First-principles data

- amorphous In-Ga-Zn oxide (In:Ga:Zn = 2:1:1), O atom (bonded to 2 In and 2 Zn at 1.94 to 2.23 Å), defect-free, quenched sample 8: LAK on r²SCAN geometries (remark: such values missed their lab check; a learned potential made the glass) ¹⁷O C_Q 2.11 MHz
- α-cristobalite SiO2(101) with 4.9 single silanols per nm², band of the rock of CH3 bonded to Si (the highest in wavenumber of 3 such; 3 modes per cell) at the reacting site before the step O-SiMe3* + MgCp2 → O-Mg(C5H5)* + Si(C5H5)Me3 (earlier: SiMe3(NMe2) binds at O-H and loses NMe2 as HNMe2), 1.6 nm² cell: rev-vdW-DF2 (remark: such values missed their lab check in r2SCAN+rVV10) intensity-weighted average harmonic wavenumber 839 cm^-1
- fluorine substituting for oxygen in amorphous indium gallium zinc oxide (In:Ga:Zn = 4:2:3): HISS (remark: a learned potential made the glass; not checked against measurements; some of the neutral vacancies are shallow in r2SCAN, and may ionise in a larger cell) standard deviation over sites of the Fermi level, counted upwards from the conduction band minimum, at which the ion takes two electrons and parts into a neutral O vacancy and a distant ion (charge +1) 0.16 eV
- lone W adatom at a step of Al(100) whose edge runs along a close-packed row: RPBE (remark: the same calculation in r2SCAN+rVV10 missed its lab check on metal adatoms; a lower site may have been missed; the adatom is metastable, as it's lower once it enters or rearranges the surface) adatom binding energy at the foot of the step, relative to the free atom (negative if bound) -4.997 eV
- MgO in the rock-salt structure with Be occupying 4 of the 16 Mg sites in the cell, one quasi-random cell, (001) film clamped to the lattice of NbN, space group P1, pseudocubic axes a ≤ b, single domain at 0 K and fixed strain: r²SCAN+rVV10 with PBEsol's Born charges and ε∞ (remark: this method missed its lab check; the rock-salt cell is far from its ideal form; the film keeps a shear from its dopants' order; r2SCAN+rVV10 misses the rise in permittivity seen in real (Be,Mg)O films) orientationally averaged static dielectric constant 12.5, out-of-plane static κ 7.88, static dielectric tensor component ε_aa 8.50, c-axis static dielectric constant 7.88
- sinoite (disilicon dinitride oxide), phosphorus–phosphorus complex (PSi–PSi), charge -1, spin 1/2, about C1 symmetry, nucleus: Si with 1 O at 1.63 Å and 3 N at 1.71 to 1.74 Å, 2.98 Å from the atom with the most spin: DD-PBE0 on HSE06 geometries (remark: this charge is never the stable one; the isotropic part lacks core polarization) A_iso(²⁹Si) -54.4 MHz, ²⁹Si dipolar hyperfine coupling T (A∥ = a_iso + 2T) -2.65 MHz
- bare Cu2O (111) substrate, C atom (bonded to 3 H and N; one of 4 alike) of intact adsorbed SiMe2(NMe2)2, adsorbed at an areal density of 0.81/nm²: PBEsol ΔSCF on r²SCAN+rVV10 geometries (remark: not checked against measurements; another termination may be more stable; the surface is metastable, as it has a lower form) change in C 1s binding energy from that of C bonded to one N and 3 H in bis(dimethylamino)dimethylsilane vapour -0.24 eV
- decomposition of surface-bound CH3OH to surface-bound CH3O and H on Ir(111) with 7.8 coadsorbed CO per nm², supercell area of 1.03 nm²: harmonic transition-state theory on optB88-vdW//rev-vdW-DF2 (remark: the same calculation in rev-vdW-DF2 missed its lab check on clean surfaces' barriers; the layer rearranges into a higher form than its reference, and a lower one may exist) log10 of the forward rate coefficient in s⁻¹ at 200 °C 6.0, log10 of the forward rate coefficient in s⁻¹ at 300 °C 7.1, log10 of the forward rate coefficient in s⁻¹ at 400 °C 8.0, log10 of the backward rate constant in site⁻¹ s⁻¹ at 300 °C and unit coverages 8.3, log10 of the reactive sticking probability at 300 °C, assuming no blocking by the layer -6.2
- monoclinic hafnium oxide, copper–zirconium complex (Cu_i–Zr_Hf), ground-state structure at each charge state q: DD-r²SCAN (remark: not checked against measurements) relaxation volume for q = -1, E_F at the VBM 13.3 Å^3, relaxation volume at charge -1, Fermi level at the bottom of the conduction band 12.1 Å^3, ∂E^f/∂ε_biax, (001) plane, tensile ε > 0, q = -1, E_F = VBM -209 meV/%, strain derivative of the defect formation energy under uniaxial tension along [100], charge state -1, Fermi level at the VBM -154 meV/%
- alpha-quartz GeO2 (P3121), Mg on Ge's site, charge +1, spin 3/2, about C2 symmetry, nucleus: Ge with 4 O at 1.73 to 1.75 Å, 4.03 Å from the atom with the most spin, mean of 2 alike: hybrid DFT (HSE06) (remark: a lower, rearranged state exists; the ground state is unsure) germanium-73 quadrupole coupling constant (QCC) 10.5 MHz, EFG asymmetry parameter η 0.65, Voronoi spin population of the atom -0.006 electrons, atomic s spin population ρ_s (PAW sphere) -0.004 electrons, PAW-sphere p spin population of the atom -0.009 electrons, N_d↑ − N_d↓ in the atom's PAW sphere 0.004 electrons
- silicon–hydrogen bond cleavage by the NH2O⁻ ion in water for silicon modeled as a Si(SiH3)F2-H cluster, 3 additional explicit H₂O, etchant at 1 mol L⁻¹, associative reaction path: r²SCAN-D4/SMD//B3LYP-D4 (remark: this method missed its lab check; the change with temperature is unreliable) log10 of the reaction rate per bond in 1/s from the Eyring equation at 80 °C with 1 M etchant 6.7
- polar orthorhombic (Pca21) HfO2 with La on 3.12% of the cation sites and V on 3.12% of the cation sites, stress-free, one quasi-random Hf30LaVO64 cell, uniform polarization reversal through the tetragonal structure: HSE06 on r²SCAN+rVV10 geometries (remark: the tetragonal structure is distorted) theoretical band-gap energy (at the transition state) 3.5 eV
- Al3Ni2 (P-3m1), interstitial chlorine atom (Cl_i), in equilibrium with HCl and H2 at 1 bar each, compound phases excluded: DFT (r2SCAN) (remark: not checked against measurements; the lowest interstitial has a host atom off its site, which may take a high barrier to reach; in the undisturbed crystal it would dissolve less, bind to vacancies much more strongly and perhaps move faster) log₁₀ c_eq (dissolved Cl atoms per host atom, T = 100 °C) -44.5, log₁₀ c_eq (dissolved Cl atoms per host atom, T = 400 °C) -26.6, log₁₀ c_eq (dissolved Cl atoms per host atom, T = 800 °C) -18.2
- diamond cubic Si (Fd-3m), As on Si's site next to interstitial Si, net spin 0 μB at charge +3 and 1 μB at charge +2: hybrid DFT (HSE06) (remark: one charge is never the lowest (negative U); the pair isn't bound at some charges; such values missed their lab check) spectral width of the emission at T = 0 K (e⁻ capture, initial q = +3) 0.10 eV
- single Co adatom on Ru(0001) with Ga in a quarter of its top layer: RPBE (remark: the same calculation in r2SCAN+rVV10 missed its lab check on metal adatoms; the added element's arrangement is assumed) adsorption energy referenced to the isolated gas-phase atom (negative if bound) -3.381 eV
- a-InGaZnO (In:Ga:Zn = 3:2:1), In atom (bonded to 5 O; 3.54 Å from the defect) at interstitial H (charge -1; as H on metal; nearest metals Ga at 1.7 Å, Zn at 1.7 Å, Ga at 2.4 Å, In at 2.9 Å and In at 2.9 Å): HSE06 on r²SCAN geometries (remark: such values missed their lab check, which had only other elements; a learned potential made the glass; usually not the lowest form at this charge) ¹¹⁵In nuclear quadrupole coupling constant (C_Q) 279 MHz